{"formula": "tetragonal Al8Ni4Y", "sg": "I4/mmm, #139", "xc": "r²SCAN", "bulk resistivity times mean free path along the axis where the product is largest [×10⁻¹⁶ Ω m²]": 17.4}
{"formula": "SrZn(OH)4·H2O", "sg": "P-1", "xc": "r2SCAN shifted to the HSE06 gap", "energy at which direct absorption first reaches 1 per micrometre [eV]": 5.59, "calculated E_onset − Eg [eV]": 0.05, "energy at which direct absorption first reaches 10 per micrometre [eV]": 6.79, "direct optical absorption coefficient α at λ = 589 nm [per μm]": 0.00, "ideal solar cell efficiency for a 0.5 μm thick absorber with direct absorption only [%]": 0.0}
{"formula": "orthorhombic AlBa2InO5", "sg": "Imma, #74", "xc": "r²SCAN", "Al 3p orbital occupancy per atom": 0.8, "Al 3p-band center vs. VBM (occupied states) [eV]": -3.66, "O 2p orbital occupancy per atom": 5.2, "O 2p-band center vs. VBM (occupied states) [eV]": -2.18}
{"formula": "triclinic B6InMnO18Sr6", "sg": "P-1, #2", "xc": "r2SCAN+U", "bulk modulus divided by modulus of rigidity": 1.93, "longitudinal elastic wave velocity (vl) [km s⁻¹]": 5.92, "transverse sound velocity [km s⁻¹]": 3.28, "mean acoustic wave velocity [km s⁻¹]": 3.65, "Debye temperature [K]": 474, "minimum phonon thermal conductivity [W m⁻¹ K⁻¹]": 1.3}